When a Cu_Ni center in Al7Ni (Fm-3m) (1 in every 4 substituted) is calculated with LDA, the electronic DOS in a window of about ±0.4 eV centered on the Fermi energy is 0.412 states/eV per atom. When a neutral In-on-La antisite in La2Zn3InAl4 (P-4m2) (30-atom cell) is calculated with vdW-DF3-opt1, the electronic DOS in a window of about ±0.4 eV centered on the Fermi energy is 0.333 states/eV per atom. When an Ag_In center (11-fold site) in In5PtZr (P4/mmm) (1 in every 20 substituted) is calculated with PBEsol, the electronic DOS in a window of about ±0.4 eV centered on the Fermi energy is 0.425 states/eV per atom. When Y5CS5 (C2/m) is calculated with HISS, the electronic DOS in a window of about ±0.4 eV centered on the Fermi energy is 0.176 states/eV per atom.